| compound | case | functional | remark | ΔH_298K for the reaction [eV] |
|---|---|---|---|---|
| the reaction MoO2(acac)2(g) + CH3CH2OH(g) → Mo(s) + 5 CH2CHOH(g) + 2 CO(g) | acac: acetylacetonate | ωB97M-V with measured sublimation enthalpies | this method missed its lab check | 5.77 |
| reaction RuF5(gas) + 5/3 NH3(gas) ⟶ Ru(solid) + 5/6 N2(gas) + 5 HF(gas) | - | CCSD(T) with measured sublimation enthalpies | - | -5.32 |
| reaction Ir(C2H4)2Cp(g) + 25/4 O2(g) → Ir(s) + 2 C2H4(g) + 5 CO2(g) + 5/2 H2O(g) | - | ωB97M-V with measured sublimation enthalpies | this method missed its lab check | -27.34 |
| the reaction 1/2 [NiCl2]2(g) + 3 SiH3N(CH3)2(g) → NiSi2(s) + 3 CH3NCH2(g) + SiCl2(g) + 6 H2(g) | - | ωB97M-V with measured sublimation enthalpies and rev-vdW-DF2's formation energy of the solid | this method missed its lab check | 2.21 |
| reaction Rh(C2H4)2(acac)(g) + 3/4 chd(g) → Rh(s) + 5/4 C6H6(g) + 2 C2H4(g) + 2 CO(g) + 11/4 H2(g) | acac: acetylacetonate, chd: 1,3-cyclohexadiene | ωB97M(2) with measured sublimation enthalpies | the same calculation in ωB97M-V missed its lab check | 1.90 |
| reaction Co(acac)3(g) + AlI3(g) + 15/2 H2(g) → CoAl(s) + 6 CO(g) + 3/2 I2(g) + 9 CH4(g) | acac: acetylacetonate | ωB97M(2) with measured sublimation enthalpies and rev-vdW-DF2's formation energy of the solid | the same calculation in ωB97M-V missed its lab check | 0.52 |
| MoSi2(s) formation via MoBr4(g) + 4 SiH4(g) → MoSi2(s) + 2 SiBr2(g) + 8 H2(g) | - | CCSD(T) with measured sublimation enthalpies and rev-vdW-DF2's formation energy of the solid | - | -2.20 |
| reaction TaCl5(g) + 3/2 Si3H8(g) → TaSi2(s) + 5/2 SiCl2(g) + 6 H2(g) | - | CCSD(T) with measured sublimation enthalpies and rev-vdW-DF2's formation energy of the solid | - | 1.02 |
| the reaction 1/2 [RhCl(CO)2]2(g) + 2 AlI3(g) → RhAl(s) + AlClI2(g) + 2 CO(g) + 2 I2(g) | - | CCSD(T) with measured sublimation enthalpies and rev-vdW-DF2's formation energy of the solid | - | 1.89 |
| reaction Ti(N(CH3)2)4(g) + 3 Al(CH3)3(g) + 5/2 H2(g) → Al3Ti(s) + 4 CH3NCH2(g) + 9 CH4(g) | - | ωB97M-V with measured sublimation enthalpies and rev-vdW-DF2's formation energy of the solid | this method missed its lab check | -1.20 |